PBEsol run on tetragonal MgVGe (space group P4/nmm) finished: ρ(300 K) = 39.9 uOhm cm
PBEsol run on rhombohedral CdB (space group R-3m) finished: ρ(300 K) = 9.0 uOhm cm
PBEsol run on ReRh3 (space group P63/mmc) finished: ρ(300 K) = 29.4 uOhm cm
PBEsol run on tetragonal Al2ScSn (space group P4/mmm) finished: ρ(300 K) = 12.4 uOhm cm
PBEsol run on cubic YScZnIn (space group F-43m) (remark: doubtful) finished: ρ(300 K) = 37.8 uOhm cm
r2SCAN run on rhombohedral Ca2Cu3Sb (space group R-3m), cell parameters taken from Ca2Pd3Sb (remark: doubtful) finished: ρ(300 K) = 62.7 uOhm cm
r2SCAN run on orthorhombic W2Nb (space group Cmmm) finished: ρ(300 K) = 4.2 uOhm cm
r2SCAN run on rhombohedral SrTaN2 (space group R-3m) finished: ρ(300 K) = 56.2 uOhm cm
r2SCAN run on Sc4NO3 (space group Pm-3m) finished: ρ(300 K) = 16.8 uOhm cm
r2SCAN run on tetragonal Mg3Sc4Zr (space group P4/mmm) finished: ρ(300 K) = 51.6 uOhm cm
PBEsol run on CoGa2 (space group P4/mmm), -1% biaxial strain in the (110) plane finished: ρ(300 K) = 9.3 uOhm cm
r2SCAN run on ScZrRu2 (space group Fm-3m) finished: ρ(300 K) = 4.3 uOhm cm
PBEsol run on hexagonal Ti2AgPdGa2 (space group P-6m2) finished: ρ(300 K) = 33.6 uOhm cm
r2SCAN run on AgPd5Al4 (space group P4/mmm) finished: ρ(300 K) = 7.7 uOhm cm
PBEsol run on rhombohedral RuCuAl2 (space group R3m) finished: ρ(300 K) = 23.6 uOhm cm
PBEsol run on tetragonal ZrIr2Ga (space group P4/mmm) finished: ρ(300 K) = 11.1 uOhm cm
PBEsol run on cubic IrRhAl2 (space group Fm-3m) finished: ρ(300 K) = 5.2 uOhm cm
r2SCAN run on tetragonal RuAl7 (space group P4/mmm) finished: ρ(300 K) = 11.3 uOhm cm
PBEsol run on tetragonal ordered PdIn0.5Al0.5 (space group P4/mmm) finished: ρ(300 K) = 9.1 uOhm cm
PBEsol run on hexagonal VB2 finished: ρ(300 K) = 7.4 uOhm cm [experimental value: resistivity 23 μΩ cm (298 K)]
r2SCAN run on orthorhombic ZrVMo (space group Imma) finished: ρ(300 K) = 38.4 uOhm cm
PBEsol run on orthorhombic CaZn2GaAl (space group Imm2) finished: ρ(300 K) = 11.8 uOhm cm
r2SCAN run on orthorhombic ordered V3W0.5Mo0.5 (space group Amm2) finished: ρ(300 K) = 23.6 uOhm cm
PBEsol run on V2Cu3Ir3 (space group P-6m2), on the lattice of V2Ru3Ir3 finished: ρ(300 K) = 44.6 uOhm cm
r2SCAN run on LaMgAg2In2 (space group P-3m1), on the lattice of SrMgAg2In2 finished: ρ(300 K) = 33.8 uOhm cm
PBEsol run on tetragonal Zr3ZnAl2 (space group P4/mmm) finished: ρ(300 K) = 33.0 uOhm cm
r2SCAN run on cubic ZrTaRu2 (space group Fm-3m) (remark: doubtful: two programs disagree under PBEsol) finished: ρ(300 K) = 31.9 uOhm cm
PBEsol run on BaLa (space group P-3m1), on the lattice of BaSr (remark: doubtful) finished: ρ(300 K) = 268.1 uOhm cm
r2SCAN run on tetragonal ZrTaV2Ge2 (space group P4mm) finished: ρ(300 K) = 26.7 uOhm cm
r2SCAN run on cubic SrCu4Ag (space group F-43m) finished: ρ(300 K) = 22.2 uOhm cm
PBEsol run on cubic Ti2C finished: ρ(300 K) = 20.2 uOhm cm
PBEsol run on hexagonal Pt5In (space group P-62m) finished: ρ(300 K) = 22.2 uOhm cm